DFT results

ZrPd$_2$Ga (P6$_3$/mmc) | SCAN (remark: doubtful: it includes the strain energy of another functional's geometry) | formation energy from the elements: -0.88 eV per atom
SrSbO$_2$Cl (P2$_1$/m) | HSE06 | formation energy from the elements: -2.15 eV per atom